{"compound": "ordered Mg0.5Zn0.5F2", "space_group": "Cmmm, No. 65", "method": "RPBE", "remark": "doubtful", "orientationally averaged effective hole mass (harmonic average) [m_e]": 2.086}
{"compound": "ordered Ge0.125Si0.875C", "space_group": "R3m, No. 160", "system": "-3% [0001] uniaxial strain, lateral dimensions fixed", "method": "GFN1-xTB (tight binding)", "orientationally averaged effective hole mass (harmonic average) [m_e]": 0.780}
{"compound": "Rb2SnCl6", "space_group": "P4/mnc, No. 128", "method": "DFT-PBE", "remark": "doubtful", "orientationally averaged effective hole mass (harmonic average) [m_e]": 1.856}
{"compound": "HfSiO4", "space_group": "F-43m, No. 216", "method": "DFT-PBE", "remark": "doubtful", "orientationally averaged effective hole mass (harmonic average) [m_e]": 2.003}
{"compound": "Sr3TeO6", "space_group": "R-3, No. 148", "method": "DFT (r2SCAN)", "orientationally averaged effective hole mass (harmonic average) [m_e]": 2.099}
{"compound": "KAuS5", "space_group": "Ibam, No. 72", "system": "shear strain of +3.6% between the [010] and [001] directions", "method": "DFT-PBEsol", "remark": "doubtful: the differences between the cells may be largely numerical noise or rounding", "orientationally averaged effective hole mass (harmonic average) [m_e]": 1.668}
{"compound": "Hg3S2Se", "space_group": "C2, No. 5", "method": "DFT (LDA)", "orientationally averaged effective hole mass (harmonic average) [m_e]": 1.082}
{"compound": "ordered Ga0.5Al0.5BN2", "space_group": "Amm2, No. 38", "system": "under uniaxial strain of -1% in the [100] direction", "method": "DFT (r2SCAN)", "orientationally averaged effective hole mass (harmonic average) [m_e]": 0.627, "strain-induced change in total energy [meV atom⁻¹]": 1.389, "uniaxial normal stress (compression negative) [GPa]": -5.212}